DFT results

At the LDA level, sphalerite-type Al0.75Sc0.25N with Zn and Si occupying 8.33% and 8.33% of the cation sublattice, respectively (zero external stress, random alloy modelled by one Al28Sc12Si4Zn4N48 SQS) (remark: not checked against measurements) shows a unit-cell parameter a of 4.454 angstrom. At the HSE06-D3(BJ)//r²SCAN+rVV10 with a ωB97M-V cluster correction level, the reaction SiH3(g) + H* → SiH4(g) (abstraction by a radical) at a surface Ge atom next to Ge on hydrogen-covered silicon (001) 2×1 surface (surface supercell of 2.36 nm²) (remark: r2SCAN+rVV10 missed its lab check on barriers) shows an Ea from the adsorbed state of 0.35 eV, a ΔE‡ measured from the infinitely separated reactants of 0.05 eV, a barrier for the back reaction of the adsorbed products of 1.26 eV and an overall energy barrier including desorption (largest rise from any state to a later one) of 0.35 eV. According to HSE06, near-interface oxygen vacancy in a-Al2O3/a-InGaZnO4 (within non-crystalline InGaZnO4, 2.5 Å from interface no. 2) (remark: one site in one model; shallow levels aren't counted; a nearby site is lower; a lower state of another sort isn't counted; a lower structure may be missing) has an equilibrium charge state for EF = E_VBM of a-InGaZnO4 of 2 e and a stable charge state at the CBM of amorphous InGaZnO4 of 0.00 e. According to r2SCAN, an O atom (bonded to 1 In and 2 Ga; 3.19 Å from the defect) at an O vacancy holding one H (charge +1; as H on metal; the missing O was bonded to 1 Ga and 3 Zn; nearest metals Ga at 1.7 Å, Zn at 2.0 Å, Zn at 2.3 Å, Zn at 2.6 Å and Ga at 3.8 Å) in low-density non-crystalline InGaZnO4 (mass density 4.75 g/cm³) (remark: such values missed their lab check; a learned potential made the glass) has a ¹⁷O NMR quadrupolar coupling parameter C_Q of 4.19 MHz and an asymmetry parameter of the nuclear quadrupole interaction of 0.30. According to transition-state theory on optB88-vdW//r²SCAN+rVV10, the reaction HfCp(NMe2)3 → Hf(C5H5)(NMe2)2* + NMe2* (HfCp(NMe2)3 = (cyclopentadienyl)tris(dimethylamido)hafnium) at a full inhibitor layer of 1-hexyne (bound by BuCCH → C6H9* + ½ H2; 6.1 per nm²) on bare copper(111) (1.48 nm² slab cell, gas phase at 10 Pa) (remark: not checked against measurements; a surface atom is drawn up, over an unknown barrier; from a constrained structure, not a true saddle; its electronic state is in doubt; with estimated vibrations) has a common logarithm of the forward reaction rate coefficient (per second, from the adsorbed state) at 250 °C of -29.3. According to r²SCAN+rVV10, the reaction N-H* + MoO2Cl2 → N-MoO2Cl* + HCl at a full inhibitor layer of trichloro(propyl)silane (bound by Si(nPr)Cl3 + H* → SiC3H7Cl2* + HCl; 2.6 per nm²) on amorphous Si3N4 with 4.3 NH2 and 4.3 NH per 100 Å² of surface (supercell area of 1.16 nm²) (remark: not checked against measurements; from a constrained structure, not a true saddle; its edge-sharing tetrahedra may be unusually reactive; one patch of a glass that a learned potential made; the products lie above the transition state; the slab has a lower form) has a transition-state level, with the zero of energy at the separated reactants of 0.32 eV. At the rev-vdW-DF2 level, the band of the C-C stretch of CH bonded to two C and Hf (mixed with the bend of CH bonded to two C and Hf; C-C stretch of CH3 bonded to C; the 3rd highest in wavenumber of 3 such; 2 modes per cell) at the reacting site after the step O-H* + Hf(MeCp)2Me(OMe) → O-Hf(MeCp)2(OMe)* + CH4 on alpha-cristobalite SiO2 (101) surface carrying 4.9 × 10¹⁴ single silanols/cm² (simulation cell of 1.6 nm²) (remark: not checked against measurements; the product may have lower forms) shows a per-cell infrared absorption intensity for light polarized normal to the surface of 0.1 km/mol. At the rev-vdW-DF2 level, the reaction CCHCH(C)O* → CCHO* + CHC* on Ir(211) (remark: not checked against measurements) shows a ΔEr (each adsorbed species calculated separately) of -0.99 eV. At the r²SCAN+rVV10//rev-vdW-DF2 level, an adlayer of atomic C on Al/Rh-terminated RhAl(110) (1.01 nm² cell) (remark: not checked against measurements; the surface itself rearranges; at best metastable in rev-vdW-DF2; lies above a mixture of thinner and denser layers in rev-vdW-DF2) shows an adsorbate formation energy averaged over the layer, 8.9 nm⁻², with chemical potentials set by CH4(g) and H2(g) of 3.67 eV. According to ωB97M-V without VV10//ωB97X-D3(BJ), gaseous InMe(NMe2) (name: (dimethylamido)(methyl)indium) has a net dipole moment of 0.55 D. At the r²SCAN + T-matrix and Boltzmann transport level, Cu on In's site in bixbyite In2O3 in Ia-3 (S6-symmetric In site, charge +2, no free-carrier scattering, 1e20 defects/cm³) (remark: this method missed its lab check on dopants that give free carriers; sensitive to a small gap between the defect's levels) shows a ⟨τph-def⁻¹⟩ at 0.5 THz (mass difference only) of 0.0031 ns⁻¹, a ⟨τph-def⁻¹⟩ at 1 THz (mass difference only) of 0.048 ns⁻¹, a ⟨τph-def⁻¹⟩ at 1.5 THz (mass difference only) of 0.24 ns⁻¹, a ⟨τph-def⁻¹⟩ at 2 THz (mass difference only) of 0.84 ns⁻¹, a ⟨τph-def⁻¹⟩ at 3 THz (mass difference only) of 8.7 ns⁻¹ and a ⟨τph-def⁻¹⟩ at 4 THz (mass difference only) of 20 ns⁻¹. At the ωB97M-V//ωB97X-D3(BJ) level, gaseous PtBr(CO)2 (name: bromodicarbonylplatinum) shows an rms radius of the orbital vacated by ionization without geometry relaxation of 1.9 angstrom. According to G₀W₀@r²SCAN + r²SCAN relaxation energies, substitutional Ta on the Hf site (Ta(Hf)) in HfO2 in Pca21, no. 29 (remark: spin-orbit coupling matters here, and is left out; less sure for a partly filled d or f shell; an unsure finite-size correction; the host's gap may be too narrow; not converged with the cell's size; not checked against measurements) has a transition level (3-/5-) above Ev of 5.77 eV. At the rev-vdW-DF2 level, the dissociation of adsorbed RuCl2 into adsorbed RuCl and Cl on Ru(0001) shows a ruthenium-chlorine distance in the activated complex (bond being broken) of 3.02 angstrom, an absolute value of the transition-state imaginary frequency, frozen slab of 89 cm-1, a transition-state net Bader charge of the adsorbate of -0.67 e and a zero-point energy contribution to the forward activation barrier of -0.01 eV. According to PBEsol, interstitial F atom at the (131) twin interface of TiSi2 (C54) (Γ = 1/0.73 atoms/nm², orthorhombic axes labelled so that a < b < c) (remark: not checked against measurements) has a Δ(2γ_int) per solute atom in the Rice-Wang model, solute at its most stable site on either fracture surface (negative = embrittling) of -3.63 eV. At the PBEsol level, perovskite-structured CaTiO3 ((111) film at 0% biaxial strain, space group Pmn21, pseudocubic axes a ≤ b ≤ c) (remark: not checked against measurements; functionals disagree on whether it's polar; the cell is polar, so this may be a frozen ferroelectric's response) shows an ionic polarization calculated from formal charges of 7.5 μC/cm². According to rev-vdW-DF2, a bilayer of α-In2Se3 (fourfold side down) in AbBcA BcCaB stacking (sites lettered from the bottom, anions in capitals) (remark: not checked against measurements; rough, as the gap is nearly or fully closed; a layer's own planes slip at some shifts, so it may keep its form only by symmetry; a negative gap means that bands overlap) has a calculated band gap of -0.04 eV. According to optB88-vdW//rev-vdW-DF2, the reaction Ta(CH3)3Cl2* + AlI2* → Ta(CH3)3Cl* + AlClI2* on Al-terminated Al3Ta(110) (remark: this method puts whole depositions too far uphill; an adsorbed state has a lower form, perhaps behind a barrier) has a ΔEr (each adsorbed species calculated separately) of -2.05 eV. At the rev-vdW-DF2 level, the elementary step MoF6* + H* ⟶ MoF5* + HF* on H-precovered Mo(110) at 10.7 H per nm² (A = 1.12 nm²) (remark: this method missed its lab check on clean surfaces' barriers; a bond is so stretched that an adsorbate may be little more than its pieces; an adsorbed state may be short-lived; a ligand has nearly left the adsorbed molecule) shows a transition-state energy relative to the separately adsorbed reactants of 1.24 eV. According to PBEsol on r²SCAN+rVV10 geometries, a shorted capacitor of polar (Pca21) ZrO2 (001) between Ag(111) electrodes (8 cation planes thick, fcc Ag strained to fit the film, abrupt single-domain model, polarization counted from cubic fluorite) (remark: the same calculation in r2SCAN+rVV10 missed its lab check; the electrode is strained by up to 5.3%; includes any change in the interface's bonding) has a switching-induced shift of the electron injection barrier (P away from minus toward the electrode) of 0.16 eV. According to r²SCAN+rVV10, perovskite KNbO3 ((001) film at -3% biaxial strain, space group P4mm, pseudocubic axes a ≤ b) (remark: not checked against measurements; the cell is polar, so this may be a frozen ferroelectric's response) has an ionic polarization calculated from formal charges of 36.3 μC/cm². At the HSE06 level, interstitial H near the interface of amorphous HfO2 on amorphous In3GaZn2O8 (0.1 Å into the amorphous HfO2 from interface 2, bonded to 1 O at charge +1, bonded to 1 Hf + 1 In at charge -1) (remark: one site in one model; its depth differs with its charge; this method missed its lab check) shows a U_eff (q = 0) of -4.13 eV. At the r²SCAN+rVV10 level, WF6 adsorbed on NH2/NH3-terminated AlN(0001), 3 NH2 and 1 NH3 per 4 top Al atoms (intact molecule, surface coverage 1.00 nm^-2) (remark: not checked against measurements; the gap nearly closes, so it's sensitive to the cell and method; the slab has an unscreened polarization field) shows a binding energy to the surface (negative if bound) of -0.34 eV. According to r²SCAN+rVV10, wurtzite AlN with Ca on 8.33% of the cation sites and Ti on 8.33% of the cation sites ((0001) film at -1% biaxial strain, one quasi-random Al40Ca4Ti4N48 cell) has an average Z*_Born(N) for directions perpendicular to c of -2.62 e and a mean Born effective charge of nitrogen parallel to the c axis of -2.79 e. At the r²SCAN+rVV10 level, a rearranged form of amorphous Al2O3 with F, after adsorbing 3.6 HF per nm² (1.11 nm² cell) (remark: a rebuilt layer, which a real surface needn't reach; one patch of a glass that a learned potential made) shows a mean net atomic charge (Bader) before modification, surface O that gains 1 added H neighbours of -1.72 e, a mean Bader charge of surface O bonded to 1 added H, after modification of -1.53 e, a mean O–Al back-bond length before modification, for back bonds that stay intact, surface O bonded to 1 of the added H of 1.786 angstrom and a dbb(O–Al), mean over intact back bonds, after modification, surface O bonded to 1 added H of 1.820 angstrom. According to PBE0-D3(BJ)//ωB97X-D3(BJ), the gas-phase dissociative electron attachment e⁻ + SiH2Et2 → SiH2Et + C2H5⁻ (remark: not checked against measurements) has a thermochemical reaction threshold ΔE(0 K) of 3.86 eV. At the r²SCAN+rVV10 level, the band of the bend of OH bonded to two Ga (the 6th highest in wavenumber of 6 such; 2 modes per cell) on Ga2O3(010) (β phase, hydroxylated, terminal OH 5.8/nm², bridging OH 5.8/nm²) (simulation cell of 1.4 nm²) (remark: noisy force constants) shows a weight of the assigned motion in the band of 62 %. According to ωB97M-V//ωB97X-D3(BJ), gaseous CF3 has a multiplicity of the electronic ground state of 2. At the LAK on r²SCAN+rVV10 geometries level, As-substituted 2H-WSe2 (P63/mmc, 6.25% of the Se sublattice, 2.0×10²¹ dopants/cm³) (periodically doped bulk layered solid, neutral dopants, cell held at the pristine r2SCAN+rVV10 size and shape, no spin-orbit interaction) (remark: the same calculation in HSE06 missed its lab check) shows an optical effective mass along c of the undoped host in the rigid-band approximation at the same hole concentration of 1.44 m_0 and an optical (conductivity) effective mass of holes normal to the c axis (undoped host, RBA, same carrier density) of 0.738 m_0. At the ωB97X-D3(BJ) level, the gas-phase ligand exchange Ga(C2H5)3 + Si2H6 → GaH(C2H5)2 + CH3CH2SiH2SiH3 shows an entropy of activation at 298 K with respect to the free reactants (singlet channel, 1 bar standard state) of -191.4 J/(mol K) and a zero-point energy correction to the activation enthalpy from separated reactants (singlet pathway) of 12.0 kJ mol⁻¹. According to r2SCAN, the 98 O atoms in a-InGaZnO (In:Ga:Zn = 2:2:1) (quenched, defect-free, sample ID 1) (remark: not checked against measurements; a learned potential made the glass) has a σ of the initial-state O 1s CLS over atoms of 0.36 eV, a most negative deviation of the initial-state oxygen 1s binding energy from its mean of -0.86 eV and an initial-state EB,max − ⟨EB⟩ for the O 1s level of these atoms of 1.00 eV. At the HSE06 level, wurtzite Al0.67Sc0.33N with Lu on 8.33% of the cation sites (stress-free, one quasi-random Al28Sc16Lu4N48 cell) shows a piezoelectrically stiffened longitudinal sound velocity along the c axis of 7.76 km s⁻¹.